Dissolved Ru in WN (Pm-3m) (rich limits set by the pure elements or spontaneous vacancies, ignoring other compounds) was studied in r²SCAN (remark: not checked against measurements; this route is in doubt), where its equilibrium E_a for interstitial diffusion from the ground-state site, W-rich equals 5.33 eV and its equilibrium E_a for interstitial diffusion from the ground-state site, N-rich equals 6.29 eV.

a freestanding (101)-oriented tetragonal ZrO2 (P42/nmc) thin film with a thickness of 5 cation layers (indexed in a 3.6 × 3.6 × 5.2 Å basis, double-sided H2O adsorption, 5 per side per 45 Å² cell) was studied in r2SCAN+rVV10 (remark: not checked against measurements; some molecules are loosely bound and turn easily; sensitive to the arrangement of H), where its cation layer 1 effective coordination number (layers numbered from the higher-vacuum-level side) equals 6.0, its cation layer 2 effective coordination number (layers numbered from the higher-vacuum-level side) equals 6.5, its cation layer 3 effective coordination number (layers numbered from the higher-vacuum-level side) equals 6.5, its cation layer 4 effective coordination number (layers numbered from the higher-vacuum-level side) equals 6.5 and its cation layer 5 effective coordination number (layers numbered from the higher-vacuum-level side) equals 6.0.

an overlayer of NH2 on Si-terminated HfSi(210) (b < c < a setting) (lateral cell area: 1.07 nm²) was studied in r2SCAN+rVV10//rev-vdW-DF2 (remark: not checked against measurements), where its average formation energy per adsorbed species at 0.9 per square nanometre, relative to NH3 and H2 in the gas phase equals -0.86 eV, its average formation energy per adsorbed species at 3.7 per square nanometre, relative to NH3 and H2 in the gas phase equals -0.85 eV, its average formation energy per adsorbed species at 5.6 per square nanometre, relative to NH3 and H2 in the gas phase equals -0.79 eV, its average formation energy per adsorbed species at 7.5 per square nanometre, relative to NH3 and H2 in the gas phase equals -0.72 eV, its average formation energy per adsorbed species at 11.2 per square nanometre, relative to NH3 and H2 in the gas phase equals -0.46 eV and its average formation energy per adsorbed species at 15.0 per square nanometre, relative to NH3 and H2 in the gas phase equals -0.12 eV.

Within GGA-PBEsol, polar o-Hf0.5Zr0.5O2 co-doped with cation-site V (12.5%) and anion-site N (6.25%) (cell relaxed to zero stress, single Hf14Zr14V4O60N4 SQS, all units switched together through Pbcm, oxygen penetrating the cation planes) (remark: the same calculation in r2SCAN+rVV10 missed its lab check; real films switch at far lower fields) is found to have an intrinsic coercive field from max. dE/dP along the path, forward switching of 18.8 MV/cm and an E_c,int from the path's maximum slope, backward direction of 11.8 MV/cm.

Within r2SCAN+rVV10, the reaction SiH4(g) → SiH3* + H* (dissociative adsorption; SiH3 goes to the C atom and H to the Si atom) at an atom of a step's edge and a top atom bonded to it (bare C and bare Si) on 4H-SiC(0001) with bilayer-height steps and H termination away from the reaction site (lateral cell area of 2.62 nm²) (remark: not checked against measurements) is found to have an adsorption energy before reaction (negative if bound) of -0.47 eV and a reaction energy from separated reactants to product of -2.65 eV.

An In atom (neighbours O at 2.12, 2.12, 2.13, 2.19, 2.49 and 2.52 Å; nearest metal Zn at 3.00 Å; 4.62 Å from the defect) at an O vacancy (charge +1; the missing O was bonded to 2 In and 1 Ga; nearest metals In at 2.0 Å, Ga at 2.0 Å, In at 2.1 Å, Ga at 3.3 Å and Zn at 3.5 Å) in amorphous InGaZnO4 quenched at 3 K/ps was studied in HSE06 on r2SCAN geometries (remark: a learned potential made the glass; it may ionize in a larger cell; this form is never the stable one in HSE06), where its s-channel spin population in the atom's projector augmented-wave sphere equals 0.003 electrons, its p-electron spin moment of the atom within its PAW sphere equals 0.001 electrons and its d-projected spin population within the atomic PAW sphere equals 0.001 electrons.

The reaction Cu* + Cl* + HBr(g) → CuBr* + HCl(g) at a top Cu atom (originally bonded to 4 Cl) on CuCl2(001) (A = 1.67 nm² per surface cell) was studied in r2SCAN+rVV10 (remark: not checked against measurements; a lower magnetic state may exist), where its reaction energy for uptake of the ligand equals -0.14 eV.

Within ωB97M-V//ωB97X-D3(BJ), the formation of the CH3CHNCH(CH3)2⁺/CH3⁻ ion pair in electron collisions with free NiPr2 molecules (parent molecule: diisopropylaminyl radical) (remark: not checked against measurements) is found to have a 0 K thermochemical threshold energy of 9.20 eV.

Within LDA, polar o-Hf0.5Zr0.5O2 co-doped with cation-site Y (6.25%) and anion-site F (3.12%) (no applied stress, random alloy modelled by one Hf15Zr15Y2O62F2 SQS, single-domain, axis convention: 1 the longest axis, 3 parallel to P on the fluorite-referenced branch) (remark: not checked against measurements) is found to have a stiffness coefficient C44 of 89 GPa, a stiffness coefficient C55 of 93 GPa and a stiffness coefficient C66 of 129 GPa.

Within PBEsol on r2SCAN+rVV10 geometries, a shorted metal-ferroelectric-metal structure of Pca2_1 Hf0.5Zr0.5O2(111) with Ru(0001) as top and bottom electrodes (t_FE = 6 cation layers, ordered cations, hcp-Ru strained to the FE lattice, abrupt monodomain model, P vs. cubic fluorite) (remark: the same calculation in r2SCAN+rVV10 missed its lab check; includes any change in the interface's bonding) is found to have an electron barrier with polarization pointing away from the electrode minus that with it pointing toward the electrode of -0.19 eV.

Within B3LYP-D4/C-PCM, the third transition state in the aqueous cleavage of the Si-O bond of SiF3-OSi(OH)3 (a cluster model of SiO2) by F⁻ with NH4⁺ (3 further explicit waters, etchant at 1 mol/L, its parts already together, associative path; at this point: 2 H transfers) is found to have a Si–O distance to the leaving group of 1.802 Å and an imaginary frequency magnitude of 512 cm^-1.

Bis(ethylbenzene)molybdenum adsorbed on a full inhibitor layer of ethanol (bound by EtOH + OH* → C2H5O* + H2O; 5.4 per nm²) on non-crystalline Al2O3 with 7.2 surface OH groups per square nanometer (slab cell with a surface area of 1.11 nm²) was studied in transition-state theory on rev-vdW-DF2//r2SCAN+rVV10 (remark: not checked against measurements; crowded by its periodic images; one patch of a glass that a learned potential made; the slab has a lower form; with estimated vibrations), where its log10 of the molecular desorption rate constant in s⁻¹ at 150 °C equals 11.9.

Within r²SCAN, O vacancy in the vicinity of the a-Al2O3/a-ZrO2 interface (1.9 Å into the amorphous Al2O3 from interface 1, total charge +1, reaction: H in the O vacancy → the vacancy + H on a nearby anion) (remark: one path at one site in one model; the products have a lower arrangement; not checked against measurements) is found to have a reverse barrier of 1.07 eV.

The reaction O-H* + Ti(OiPr)4 → O-Ti(OiPr)3* + iPrOH (first ligand exchange) on hydroxylated bixbyite In2O3(111) with 3.4×10¹⁴ cm⁻² bridging OH groups (lateral cell area of 1.78 nm²) was studied in HSE06-D3(BJ)//r2SCAN+rVV10 (remark: not checked against measurements), where its adsorption energy before reaction (negative if bound) equals -2.41 eV, its reaction energy with both reactants and products at infinite separation equals -1.61 eV, its overall reaction energy at the best site found, separated reactants to separated products equals -1.97 eV, its reaction energy to the adsorbed product state, referenced to the separated reactants, before desorption equals -3.05 eV and its energy of desorption of the gaseous product equals 1.44 eV.

Within optB88-vdW//rev-vdW-DF2, adsorbed CCCHCCHCC on Ru(10-15) (remark: the same calculation in rev-vdW-DF2 missed its lab check) is found to have a formation energy relative to CH4(g) and H2(g) of 7.49 eV.

the gas-phase ligand-exchange reaction RhCl(CO)2 + SiH2I2 → RhI(CO)2 + SiH2ClI was studied in ωB97X-D3(BJ), where its activation entropy at 298 K and 1 bar relative to the separated reactants on the singlet surface equals -194.2 J/(mol K) and its zero-point energy correction to the activation enthalpy from separated reactants (singlet pathway) equals 4.4 kJ mol⁻¹.